DFT results

Compound; Symmetry; System; Theory; Lowest q = 0 optical phonon frequency ν_opt (minus sign if imaginary) [cm-1]
YIn2AlN4; Cmmm; -; SevenNet-0 (machine-learned potential); -72.02
barium ruthenium oxide (BaRu2O6); P-31m; -; SevenNet-l3i5 (machine-learned potential); 87.54
Ti-Ta-In compound Ti3TaIn2; P4/mmm; -; PET-MAD-S 1.6 (machine-learned potential); 80.73
W-Mo compound W5Mo4; I4/mmm; under 2.5 GPa; MACE-MPA-0 (machine-learned potential); 115.8